formula  system  theory  remark  result
β-Si3N4(0001) with 6.0 NH2 and 6.0 NH per nm²  N atom (in Cl2H3HfN2; bonded to H, N and Hf) of the adsorbed product of the step N-HfCl3* + N2H4 → N-HfCl2(NHNH2)* + HCl (earlier: HfCl4 binds at N-H and loses Cl as HCl), coverage 0.67 per nm²  r2SCAN ΔSCF on r2SCAN+rVV10 geometries  not checked against measurements; the product may have lower forms  BE(N 1s) − BE(N 1s, N bonded to 2 H and N in N$_2$H$_4$ gas) -3.76 eV; ΔBE_initial-state(N 1s) vs. N bonded to 2 H and N in N$_2$H$_4$(g) -1.33 eV; N 1s final-state shift vs. N with 2 H and one N as nearest neighbors in N$_2$H$_4$ vapor -2.43 eV
SiO$_2$(101) (α-cristobalite, single SiOH: 4.9 nm⁻²)  N atom (in C7H15N2, which has no bond to the surface; bonded to H and 2 C; donating an H bond to O; one of 2 alike) of reacted N,N'-dimethyl-2,4-pentanediimine (enamine) (turned into C7H15N2 (with H from the slab, with no bond to the surface)), coverage 0.61 per nm²  PBEsol ΔSCF on r2SCAN+rVV10 geometries  not checked against measurements; other products may be lower  core-level N 1s binding-energy shift (relative to N bonded to H and 2 C in gaseous Hnacnac) 0.72 eV